the gas-phase dissociation CHF2Cl⁺ → CHF2⁺ + Cl / ωB97M-V//ωB97X-D3(BJ) (remark: not checked against measurements; may be wrong, to judge by measurements) / reaction energy for dissociation at 0 K 0.43 eV
Lu-doped wurtzite Al0.67Sc0.33N with Lu on 16.7% of cation sites, stress-free, single Al24Sc16Lu8N48 special quasirandom structure, lowest-barrier path found without constraints for polarization reversal in 48 formula units / HSE06 on r2SCAN+rVV10 geometries (remark: not checked against measurements) / polarization reversal barrier 42.1 meV per formula unit